DFT results

## bare Cu(111) surface relative to amorphous SiO2 with 4.1 OH nm⁻², initial uptake of (cyclopentadienyl)tris(dimethylamido)hafnium after the inhibitor 1-hexyne (100 Pa; a full layer wherever it stays), precursor at 10 Pa
transition-state theory on rev-vdW-DF2//r²SCAN+rVV10 (no better than guessing on published processes) results
remark: this method missed its lab check on sticking probabilities; first steps on ideal surfaces, not a film's selectivity; one patch of a glass that a learned potential made; the slab has a lower form; this approach missed its lab check on selectivity; uptake on Cu(111) is rough
log10 uptake rate on Cu(111) minus log10 uptake rate on SiO2 at 150 °C: -1.6
log10 uptake rate on Cu(111) minus log10 uptake rate on SiO2 at 250 °C: -46.3
log10 uptake rate on Cu(111) minus log10 uptake rate on SiO2 at 350 °C: -40.3